DFT results

orthorhombic Au4 Ca3 Ga4(011) surface (space group Immm) was studied in r²SCAN, where its surface formation energy equals 0.84 J/m^2.
Within r²SCAN, monoclinic Gd1 I4 Na1(11-1) surface (space group P2/c) is found to have a surface formation energy of 0.14 J/m^2.
cubic B1 Ni6 Zn2 (space group Fm-3m) was studied in GGA-PBEsol, where its weighted surface energy of the Wulff shape equals 2.275 J/m^2, its area fraction of the dominant facet family in the Wulff shape equals 41 %, its equilibrium crystal shape (ECS) flatness equals 1, its elongation of the equilibrium crystal shape equals 1, its Wulff shape sphericity Ψ equals 0.96 and its formation energy at a particle size of 5 nm equals -0.046 eV per atom.
Within r²SCAN, monoclinic Au7 Ge4 La3(112) surface (space group C2/m) is found to have a surface formation energy of 0.84 J/m^2.
Within the study of doping limits (r2SCAN+rVV10, against HSE06's band edges), monoclinic Ag1 Hg1 Se1 (space group C2/m) is found to have a VBM-referenced Fermi energy at the hole-doping limit of 0.18 eV.
Within r²SCAN, LaSeS (space group P21/c) is found to have a ρ of 5.62 g/cm^3, an energy above the convex hull of competing phases of -15 meV/atom and a cohesive energy of 5.23 eV per atom.
Within QSGW with the vertex, monoclinic Ag2 F8 Zn3 (space group C2/m) is found to have a bandgap E_g (QSGW + vertex) of 6.53 eV and a minimum vertical gap E_g,dir at the vertex-corrected QSGW level of 6.53 eV.
trigonal Ge1 In1 Se3 (space group P-31m) was studied in r²SCAN, where its shear modulus G equals 13 GPa and its Young modulus equals 33 GPa.
Within r²SCAN, triclinic Nb5 Ta4 W2 (space group P-1) is found to have a net magnetic moment μ of 0.00 μB per atom.
wurtsalt ZnZrN2 was studied in r2SCAN+rVV10, where its ρ equals 6.29 g/cm^3, its energy above the convex hull of competing phases equals -53 meV/atom and its cohesive energy equals 5.49 eV per atom.
Silicon-site aluminum in α-Zn2SiO4 was studied in r2SCAN, against HSE06's band edges, where its defect acceptor level above the valence band edge equals 1.82 eV, its min(E_T − E_V, E_C − E_T) for the deepest defect level equals 1.82 eV, its peak emission energy E_em of the defect equals 1.96 eV and its classical capture barrier equals 0.92 eV.
rhombohedral As1 Hg1 In1 Se1(01-15) surface (space group R3m) was studied in r²SCAN, where its surface formation energy equals 0.48 J/m^2.
Within r²SCAN, the (001) surface of MgNiO2 (space group P4/mmm) is found to have a surface formation energy of 1.16 J/m^2.
Within HSE06 with spin-orbit coupling where it matters, at 300 K, AgBe2AlTe4 (space group I-4) is found to have a valence-band DOS effective mass m_d* from HSE06 of 0.44 m_e.
The (100) surface of Aurivillius-phase SrBi2Ta2O9 (space group Cmc21) was studied in band alignment in G0W0 (on r2SCAN's bands), where its IP (G0W0) equals 8.88 eV and its depth of the G0W0 conduction band minimum below the vacuum level at the most stable surface equals 4.72 eV. Experimentally, SrBi2Ta2O9 (Cmc21) has an electron affinity of 3.4 eV (film, XPS).
tetragonal Nb2 Se1 (space group P4/nmm) was studied in r2SCAN+rVV10, where its elongation of the equilibrium crystal shape equals 1, its equilibrium crystal shape (ECS) flatness equals 5.37, its area fraction of the dominant facet family in the Wulff shape equals 70 %, its weighted surface energy of the Wulff shape equals 0.636 J/m^2, its formation energy at a particle size of 5 nm equals -0.481 eV per atom and its Wulff shape sphericity Ψ equals 0.61.